First-principles data

GGA-PBE gives CoGe₄Ni₂Pd (Pm) (+1.5% uniaxial strain along [100], other dimensions held) a N(E) within ~0.2 eV of E_F of 0.323 states/eV per atom.
optB88-vdW gives NbSe₂Te₂Ti (Pm) a N(E) within ~0.2 eV of E_F of 0.588 states/eV per atom.
r²SCAN gives CN₃Nb₂Ta₂ (P4/mmm) (at 8 GPa) a N(E) within ~0.2 eV of E_F of 0.441 states/eV per atom.
PBE+D3(BJ) predicts that tin diselenide (SnSe₂) (P6₃/mmc) has a N(E) within ~0.2 eV of E_F of 0.413 states/eV per atom and a total energy relative to the octahedrally coordinated 1T polytype of 196.3 meV per atom.
LDA predicts that Pt2Mo-type Ni₂V (-2% uniaxial strain along [100]) has a N(E) within ~0.2 eV of E_F of 0.784 states/eV per atom and a mean Fermi velocity ⟨v_F⟩ of 3.849 10⁵ m/s.
GGA-PBEsol predicts that LaPd (Cmcm) has a N(E) within ~0.2 eV of E_F of 0.758 states/eV per atom and a mean Fermi velocity ⟨v_F⟩ of 4.945 10⁵ m/s.
GGA-PBEsol predicts that AgIn₂ (I4/mmm) has a N(E) within ~0.2 eV of E_F of 0.368 states/eV per atom and a mean Fermi velocity ⟨v_F⟩ of 12.18 10⁵ m/s.
GGA-PBEsol gives AlS₃Zr₂ (P3̄m1) (at 0.5 GPa) a N(E) within ~0.2 eV of E_F of 0.332 states/eV per atom.
GGA-PBEsol gives CoNi₂Pd₂ (R3m) a N(E) within ~0.2 eV of E_F of 1.328 states/eV per atom, a spin polarization near E_F of -71.65 % and a max. atomic spin moment m_s of 1.864 μ_B.
r²SCAN gives TaSi (Pnma) a N(E) within ~0.2 eV of E_F of 0.471 states/eV per atom.
r2SCAN+rVV10 gives MgCdO2 (P4/mmm) (remark: doubtful) a N(E) within ~0.2 eV of E_F of 0.018 states/eV per atom.
LDA predicts that LuNbSe₆ (Pm) has a N(E) within ~0.2 eV of E_F of 0.250 states/eV per atom.